Calculated properties

Within rigid-ion Morse (force field), GeSi2O6 (No. 21) (ε_[010] = +2%, uniaxial) is found to have an energy relative to the unstrained cell of 1.979 meV/atom and a uniaxial stress, positive in tension of 2.169 GPa.

NiCuAl (No. 8) (ε_[001] = -1.2%, uniaxial) was studied in MACE-MPA-0 (machine-learned potential), where its energy relative to the unstrained cell equals 0.584 meV/atom and its uniaxial stress, positive in tension equals -1.326 GPa.